Calculations on Tl₂CeAs₂O₆ (C2/m) with r²SCAN+rVV10 shifted to the HSE06 gap yield a refractive index at 589 nm (at 5° from c) of 2.40, a refractive index at 589 nm (nearly perpendicular to the bc plane) of 2.48 and a refractive index at 589 nm (along b) of 2.56.

With r²SCAN+U+rVV10, we obtain for Na₂V₃Br₈ (R-3m) a field gradient Vzz (Na) of -0.54 ×10²¹ V/m², a field gradient's asymmetry (Na) of 0.06, a quadrupole coupling size (Na) of 1.35 MHz, a highest NQR line (Na) of 0.674 MHz, a field gradient Vzz (V) of 0.72 ×10²¹ V/m² and a field gradient's asymmetry (V) of 0.10.

Calculations on Fe₄CoIr₅ (Pmmm) with r²SCAN yield a largest spin moment within a sphere of 3.26 μB.

Calculations on YAu₂Ga (R-3m) with r²SCAN yield a formation energy of -0.69 eV per atom.

Calculations on Ba2Mn3Bi2O2 (I4/mmm) with r²SCAN yield a states at Fermi level with spin-orbit coupling of 0.08 per eV per atom.

Calculations on Ba₃WP₄ (Pbca) with r²SCAN+rVV10 yield an electron density of states mass of 2.6 m_e, an effective density of conduction states at 300 K of 1e+20 per cm³, a distance to the next conduction band of 0.00 eV, a hole mass of 1.9 m_e, a hole density of states mass of 1.9 m_e and an effective density of valence states at 300 K of 6.6e+19 per cm³.

Calculations on the 121Sb Mössbauer spectrum of La4Sn2Sb (I-42d) with r²SCAN yield an isomer shift against InSb (Sb) of 1.14 mm/s, a quadrupole coupling (Sb) of -3.61 mm/s, a field gradient Vzz (Sb) of 8.24 ×10²¹ V/m² and a field gradient's asymmetry (Sb) of 0.00.

With r²SCAN, we obtain for YPt₂In₇ (I4/mmm) a shear modulus of 39.2 GPa, a Young's modulus of 102 GPa, a Poisson ratio of 0.30, a density of 9.32 g/cm³, a hydrostatic bulk modulus of 84.6 GPa and a universal anisotropy index of 0.06.

Calculations on the 237Np Mössbauer spectrum of Tl2InNpI6 (R3) with r²SCAN yield an isomer shift against NpAl2 (Np) of 28 mm/s.

With r²SCAN, we obtain for Ba₂CdRuO₆ (C2/m) a mean Bader basin volume (Ba) of 22.4 Å³, a mean Bader basin volume (Cd) of 12.9 Å³, a mean Bader basin volume (Ru) of 9.1 Å³ and a mean Bader basin volume (O) of 12.8 Å³.

With r²SCAN, we obtain for Nb₂W₃Mo₂ (R-3m) a plasma frequency of 6.51 eV, a rms Fermi velocity of 7.90 ×10⁵ m/s, a resistivity times mean free path of 9.61 ×10⁻¹⁶ Ω m², a lowest plasma frequency of 6.18 eV, a highest plasma frequency of 6.67 eV and a resistivity times mean free path along best axis of 9.41 ×10⁻¹⁶ Ω m².

With r²SCAN, we obtain for SrIrO₃ (R-3c) a quadrupole coupling size (O) of 8.23 MHz and a highest NQR line (O) of 2.46 MHz.

Calculations on Bi₄As₂S₃ (P-3m1) with HSE06 + spin-orbit coupling yield a mean electron effective mass of 0.22 electron masses.

With r²SCAN+U+rVV10, we obtain for NiF4 (C2/m) a magnetisation of 0.38 T.

With r²SCAN, we obtain for CaMgZn₂Ga₂ (P-3m1) an absorption of a small sphere in water (400 to 700 nm) of 12 μm²/μm³ and an absorption of a small sphere in water (700 to 1350 nm) of 5.6 μm²/μm³.

Calculations on C₉H₈S₃ (P2₁2₁2₁) with r²SCAN+rVV10 shifted to the HSE06 gap yield a refractive index at long wavelengths of 1.97, an electronic permittivity of 3.86, a refractive index at 589 nm of 2.06, a birefringence at long wavelengths of 0.278, a birefringence at 589 nm of 0.322 and a Abbe number of 12.

Calculations on KScNpCl₆ (C2/c) with r²SCAN+U yield a mean Bader basin volume (K) of 22.3 Å³, a mean Bader basin volume (Sc) of 11.5 Å³, a mean Bader basin volume (Np) of 22.1 Å³ and a mean Bader basin volume (Cl) of 34.9 Å³.

With r²SCAN+rVV10, we obtain for Cs2ZrBr4F2 (C2/m) a mean electron effective mass of 3.10 electron masses.

Calculations on Ba4Sr4Cu7CoO24 (Cm) with r²SCAN yield a volume of 11.8 Å³ per atom.

With r²SCAN, we obtain for HoPt (Pnma) an elastic constant (C11) of 134 GPa, an elastic constant (C12) of 103 GPa, an elastic constant (C13) of 81.7 GPa, an elastic constant (C22) of 167 GPa, an elastic constant (C23) of 114 GPa and an elastic constant (C33) of 171 GPa.

With r²SCAN+U+rVV10 shifted to the HSE06 gap, we obtain for LiVCl₄ (P-1) a refractive index at long wavelengths of 1.89, an electronic permittivity of 3.59, a refractive index at 589 nm of 1.95, a birefringence at long wavelengths of 0.178, a birefringence at 589 nm of 0.229 and an onset of direct absorption at 1 per μm of 2.80 eV.

Calculations on AcSiS₃ (P2₁/c) with r²SCAN+rVV10 yield a hole mass (at 2° from the normal to the bc plane) of 1.2 m_e, a hole mass (at 2° from c) of 1.6 m_e and a hole mass (along b) of 2.2 m_e.

Calculations on CrSBr (Pmmn) with r²SCAN+rVV10 yield an electron mass (along b) of 0.23 m_e, an electron mass (along a) of 6.8 m_e and an electron mass (along c) of 33 m_e.

Calculations on Tl₃In₃SnBr₈ (R-3m) with r²SCAN+rVV10 yield a mean Bader charge (Tl) of 0.67 e, a mean Bader charge (In) of 0.73 e, a mean Bader charge (Sn) of 1.19 e and a mean Bader charge (Br) of -0.67 e.